Task: estimate the DFT (PBE) result for the loellingite FeAs₂(010) surface (12.0 Å film).
Answer: E_vac − EF 4.9 eV

Task: estimate the r2SCAN+rVV10 result for a 2D form of SnCuO₂ (Cm, #8) (1 layer).
Answer: E_vac − EF 4.8 eV

Task: estimate the DFT (PBE) result for the Zr₆CN₅(010) surface (Cmmm, #65) (13.7 Å film).
Answer: E_vac − EF 2.0 eV

Q: What does DFT (PBE) give for the IrMoO₅(010) surface (Amm2, #38) (9.9 Å film)?
A: The E_vac − EF is 5.2 eV.

Task: estimate the DFT (PBE) result for a (001)-oriented film of Cu (about 7 Å thick, with Ru for the outermost Cu).
Answer: E_vac − EF 5.3 eV

As measured, the (110) surface of Pt (Fm-3m) has a work function of 5.67 eV (single crystal, (110) face).
Task: estimate the DFT-LDA result for the Pt(110) surface (4.2 Å film).
Answer: E_vac − EF 5.7 eV

Q: What does DFT-LDA give for a (0001)-oriented film of NbSi₂ (about 13 Å thick, with Hf for the outermost Nb)?
A: The E_vac − EF is 3.8 eV.

Q: What does revTPSS give for a (110)-oriented surface of clausthalite (PbSe) (6.6 Å film)?
A: The E_vac − EF is 4.4 eV.

Task: estimate the r2SCAN meta-GGA result for the (10-10) surface of NiCuSb2 (P-3m1) (7.0 Å film).
Answer: E_vac − EF 4.8 eV

Measurements on Pr (P63/mmc) find a work function of 2.7 eV (value at 0 K).
Q: What does DFT (PBEsol) give for the Pr(111) surface (Fm3̄m, #225) (5.2 Å film)?
A: The E_vac − EF is 3.4 eV.

Task: estimate the WC result for the Ta₃CN₂(010) surface (Amm2, #38) (4.6 Å film).
Answer: E_vac − EF 4.1 eV

Task: estimate the DFT-LDA result for the (100) surface of Y3Au2 (P4/mbm) (4.0 Å film).
Answer: E_vac − EF 3.4 eV

Task: estimate the r2SCAN meta-GGA result for a (001)-oriented film of CuZr₂ (about 11 Å thick).
Answer: E_vac − EF 3.9 eV

Q: What does DFT (PBE) give for a (010) film of FeB (about 7 Å thick)?
A: The E_vac − EF is 4.8 eV.

Task: estimate the DFT (PBE) result for the CrSi2-type TaGe₂(0001) surface (11.3 Å film).
Answer: E_vac − EF 4.4 eV

Q: What does DFT (PBEsol) give for the MnNbSi₂(001) surface (P2₁, #4) (4.8 Å film) (remark: doubtful)?
A: The E_vac − EF is 4.1 eV.